Computed values

When a two-atom system of uncharged Zr and Ag in free space (lowest electronic state found, classical scattering by the repulsive part of the potential, by centre-of-mass energy) is calculated with scalar-relativistic LDA (remark: not checked against measurements), the momentum-transfer cross section (at 100 eV) is 4.74 Å², the momentum-transfer cross section (at 300 eV) is 3.08 Å², the momentum-transfer cross section (at 1000 eV) is 1.78 Å² and the momentum-transfer cross section (at 3000 eV) is 0.953 Å². When an isolated pair of neutral S and Ir atoms (lowest electronic state found, classical scattering by the repulsive part of the potential, by centre-of-mass energy) is calculated with scalar-relativistic MP2 (remark: not checked against measurements), the momentum-transfer cross section (at 100 eV) is 3.93 Å², the momentum-transfer cross section (at 300 eV) is 2.54 Å² and the momentum-transfer cross section (at 1000 eV) is 1.38 Å². When an isolated pair of neutral Ar and Au atoms (lowest electronic state found, classical scattering by the repulsive part of the potential, by centre-of-mass energy) is calculated with scalar-relativistic CCSD(T) (remark: not checked against measurements), the momentum-transfer cross section (at 100 eV) is 4.36 Å², the momentum-transfer cross section (at 300 eV) is 2.72 Å² and the momentum-transfer cross section (at 1000 eV) is 1.50 Å². We ran scalar-relativistic LDA on a two-atom system of uncharged Na and Ru in free space (lowest electronic state found, classical scattering by the repulsive part of the potential, by centre-of-mass energy) (remark: not checked against measurements) and found that its momentum-transfer cross section (at 100 eV) is 3.33 Å², its momentum-transfer cross section (at 300 eV) is 1.94 Å², its momentum-transfer cross section (at 1000 eV) is 0.966 Å² and its momentum-transfer cross section (at 3000 eV) is 0.457 Å².